Computed values

formula & space group & lab value & theory & remark & result \\
\hline
Rb3FeF6 & Fm-3m & - & r²SCAN+U shifted to the HSE06 gap & - & onset of direct absorption at 10 per μm 6.50 eV; direct absorption at 589 nm 0.00 per μm; efficiency of an ideal solar cell 0.5 μm thick by direct absorption 0.0 % \\
Sc2RhPt & P4/mmm & - & r²SCAN & - & interband ε2 (3 eV) 5.5; interband ε2 (5 eV) 14 \\
La4Rh4Ge3 & C2/c & - & r²SCAN & - & formation energy -1.0 eV per atom \\
Zr2MoGa2 & P4/mbm & - & r²SCAN & - & interband ε2 (0.5 eV) 40; interband ε2 (0.75 eV) 33; interband ε2 (1 eV) 23; interband ε2 (1.25 eV) 25; interband ε2 (1.5 eV) 15; interband ε2 (2 eV) 18 \\
Cu4AuGe & Imma & - & r²SCAN & - & interband ε2 (3 eV) 9.4; interband ε2 (5 eV) 6.4 \\
BaPu(PO4)2 & C2/m & - & r²SCAN & - & sizes of spin moments (with spin-orbit coupling, Pu) 3.37 μB; net spin moment (with spin-orbit coupling) 3.85 μB per formula unit \\
ZnIn2Cl4 & P21 & - & r²SCAN+rVV10 & - & mean Bader charge (Zn) 1.15 e; mean Bader charge (In) 0.81 e; mean Bader charge (Cl) -0.69 e \\
Sc3Co & Pnma & - & r²SCAN & - & colour CIELAB (L*) 78; colour CIELAB (a*) 2; colour CIELAB (b*) -2; colour CIELAB (C*) 2 \\
SmAg(C2O4)(SO4)·2H2O & P21/c & - & r²SCAN+rVV10 & - & electron effective mass 4.60 electron masses \\
A-type holmium(III) oxide & - & Ho2O3 (Ia-3): band gap 5.3 eV & HSE & 4f levels left out & calculated band gap 5.8 eV \\
Cu2VO5 & Pnnm & - & r²SCAN & - & electrons per atom (filled shells, Cu 3d) 9.1; band centre from the valence band top (filled shells, Cu 3d) -2.59 eV; electrons per atom (filled shells, V 3d) 2.9; band centre from the valence band top (filled shells, V 3d) -3.73 eV; electrons per atom (filled shells, O 2p) 4.9; band centre from the valence band top (filled shells, O 2p) -3.32 eV \\
Ba9In4H & I4/m & - & r²SCAN & - & mean Bader basin volume (Ba) 36.3 Å³; mean Bader basin volume (In) 61.7 Å³; mean Bader basin volume (H) 15.6 Å³ \\